Compound  Space group  System  Method  Remark  Result
intermetallic CrGa  Pm-3m, No. 221  -  PBEsol+DMFT  -  largest screened d-shell local moment in the paramagnetic phase 2.876 μ_B; largest instantaneous d-shell magnetic moment 3.292 μ_B
intermetallic Ti5Co4Al  P4/mmm, No. 123  (110) biaxial strain, ε = -1%  PBEsol+DMFT  -  largest screened d-shell local moment in the paramagnetic phase 0.401 μ_B; largest instantaneous d-shell magnetic moment 1.657 μ_B; quasiparticle mass renormalization 1.492
Ba2HfMoO6  Fm-3m  -  PBEsol+DMFT  -  largest screened d-shell local moment in the paramagnetic phase 1.647 μ_B; largest instantaneous d-shell magnetic moment 2.102 μ_B
NbMn4Mo5  P4/mmm  -  PBEsol+DMFT  doubtful: the result may owe much to the strain of another method's geometry  largest screened d-shell local moment in the paramagnetic phase 1.472 μ_B; largest instantaneous d-shell magnetic moment 2.416 μ_B; quasiparticle mass renormalization 2.517
intermetallic Fe5Pt4Mn  P4/mmm, No. 123  -  PBEsol+DMFT  -  largest screened d-shell local moment in the paramagnetic phase 2.890 μ_B; largest instantaneous d-shell magnetic moment 3.276 μ_B
Sr2Fe4GeP3  Amm2, No. 38  -  PBEsol+DMFT  -  largest screened d-shell local moment in the paramagnetic phase 0.236 μ_B; largest instantaneous d-shell magnetic moment 1.706 μ_B; quasiparticle mass renormalization 1.362
Ni2CoTaO6 (nickel cobalt tantalum oxide)  R3, No. 146  -  PBEsol+DMFT  -  largest screened d-shell local moment in the paramagnetic phase 3.786 μ_B; largest instantaneous d-shell magnetic moment 3.812 μ_B
Mn3AuN (manganese gold nitride)  P-4m2, No. 115  (110) biaxial strain, ε = +3%  PBEsol+DMFT  -  largest screened d-shell local moment in the paramagnetic phase 3.675 μ_B; largest instantaneous d-shell magnetic moment 3.817 μ_B
intermetallic TiMnCoPt  Pmmm, No. 47  -  PBEsol+DMFT  -  largest screened d-shell local moment in the paramagnetic phase 2.897 μ_B; largest instantaneous d-shell magnetic moment 3.219 μ_B
dicobalt boride  P63/mmc, No. 194  -  PBEsol+DMFT  -  largest screened d-shell local moment in the paramagnetic phase 0.415 μ_B; largest instantaneous d-shell magnetic moment 1.478 μ_B; quasiparticle mass renormalization 1.752
intermetallic CoAgInBi  Pmn21, No. 31  -  PBEsol+DMFT  -  largest screened d-shell local moment in the paramagnetic phase 0.360 μ_B; largest instantaneous d-shell magnetic moment 1.411 μ_B; quasiparticle mass renormalization 1.540
intermetallic MnFe2Pt2Ni5  P4/mmm, No. 123  -  PBEsol+DMFT  -  largest screened d-shell local moment in the paramagnetic phase 3.319 μ_B; largest instantaneous d-shell magnetic moment 3.524 μ_B
CrMn2I6 (chromium manganese iodide)  C2/m, No. 12  (001) biaxial strain, ε = +0.5%  PBEsol+DMFT  -  largest screened d-shell local moment in the paramagnetic phase 4.879 μ_B; largest instantaneous d-shell magnetic moment 4.891 μ_B
Sr2Ni2As2N  C2/m, No. 12  uniaxially strained by +1% along [001]  PBEsol+DMFT  -  largest screened d-shell local moment in the paramagnetic phase 0.100 μ_B; largest instantaneous d-shell magnetic moment 1.083 μ_B; quasiparticle mass renormalization 1.243
Ti5CrN6 (titanium chromium nitride)  C2/m, No. 12  -  PBEsol+DMFT  not the ground state  largest screened d-shell local moment in the paramagnetic phase 1.122 μ_B; largest instantaneous d-shell magnetic moment 2.042 μ_B; quasiparticle mass renormalization 1.626
intermetallic Pt5Ni3  R-3m, No. 166  -  PBEsol+DMFT  -  largest screened d-shell local moment in the paramagnetic phase 0.540 μ_B; largest instantaneous d-shell magnetic moment 1.067 μ_B; quasiparticle mass renormalization 2.023
Mn2Rh3Ge (manganese rhodium germanide)  P-3m1, No. 164  external pressure of 9 GPa  PBEsol+DMFT  -  largest screened d-shell local moment in the paramagnetic phase 3.819 μ_B; largest instantaneous d-shell magnetic moment 3.938 μ_B
SrMoPO2  P4/mmm, No. 123  -  PBEsol+DMFT  -  largest screened d-shell local moment in the paramagnetic phase 0.189 μ_B; largest instantaneous d-shell magnetic moment 1.722 μ_B; quasiparticle mass renormalization 1.150
CoNiP  P4/nmm  -  PBEsol+DMFT  -  largest screened d-shell local moment in the paramagnetic phase 0.079 μ_B; largest instantaneous d-shell magnetic moment 1.382 μ_B; quasiparticle mass renormalization 1.308
MgTiCl6 (magnesium titanium chloride)  P-3, No. 147  -  PBEsol+DMFT  -  largest screened d-shell local moment in the paramagnetic phase 0.000 μ_B; largest instantaneous d-shell magnetic moment 1.322 μ_B
Pt5Ni4Ag  P4/mmm  -  PBEsol+DMFT  -  largest screened d-shell local moment in the paramagnetic phase 0.345 μ_B; largest instantaneous d-shell magnetic moment 1.067 μ_B; quasiparticle mass renormalization 1.560
intermetallic Mn4Fe3Ni  I4/mmm, No. 139  -  PBEsol+DMFT  -  largest screened d-shell local moment in the paramagnetic phase 2.481 μ_B; largest instantaneous d-shell magnetic moment 2.975 μ_B
intermetallic Mg4Rh2PtAu  R-3m, No. 166  (0001) biaxial strain, ε = -1%  PBEsol+DMFT  -  largest screened d-shell local moment in the paramagnetic phase 0.018 μ_B; largest instantaneous d-shell magnetic moment 0.955 μ_B; quasiparticle mass renormalization 1.037
Pb2RuTaO6 (lead ruthenium tantalum oxide)  P4/mmm, No. 123  external pressure of 15 GPa  PBEsol+DMFT  -  largest screened d-shell local moment in the paramagnetic phase 0.481 μ_B; largest instantaneous d-shell magnetic moment 1.342 μ_B; quasiparticle mass renormalization 1.699
Zr3TiN (zirconium titanium nitride)  Pm-3m, No. 221  -  PBEsol+DMFT  -  largest screened d-shell local moment in the paramagnetic phase 0.443 μ_B; largest instantaneous d-shell magnetic moment 1.694 μ_B; quasiparticle mass renormalization 1.215
YCoF5  C2/c  -  PBEsol+DMFT  -  largest screened d-shell local moment in the paramagnetic phase 2.927 μ_B; largest instantaneous d-shell magnetic moment 2.940 μ_B
intermetallic Ta4Ni  I4/m, No. 87  -  PBEsol+DMFT  -  largest screened d-shell local moment in the paramagnetic phase 0.125 μ_B; largest instantaneous d-shell magnetic moment 1.073 μ_B; quasiparticle mass renormalization 1.091
intermetallic Mn5Ga  Cmmm, No. 65  (001) biaxial strain, ε = +1%  PBEsol+DMFT  -  largest screened d-shell local moment in the paramagnetic phase 2.832 μ_B; largest instantaneous d-shell magnetic moment 3.163 μ_B
intermetallic IrPd2  Pnma, No. 62  -  PBEsol+DMFT  -  largest screened d-shell local moment in the paramagnetic phase 0.056 μ_B; largest instantaneous d-shell magnetic moment 0.769 μ_B; quasiparticle mass renormalization 1.049
SrMoWS6 (strontium molybdenum tungsten sulfide)  C2/m, No. 12  -  PBEsol+DMFT  -  largest screened d-shell local moment in the paramagnetic phase 0.000 μ_B; largest instantaneous d-shell magnetic moment 1.716 μ_B
MnAu2Sn  Fm-3m  -0.75% uniaxial strain along [111]  PBEsol+DMFT  -  largest screened d-shell local moment in the paramagnetic phase 3.792 μ_B; largest instantaneous d-shell magnetic moment 3.875 μ_B
Cs2MoBr5I  I4mm  -2.25% biaxial strain in the (001) plane  PBEsol+DMFT  -  largest screened d-shell local moment in the paramagnetic phase 1.907 μ_B; largest instantaneous d-shell magnetic moment 2.358 μ_B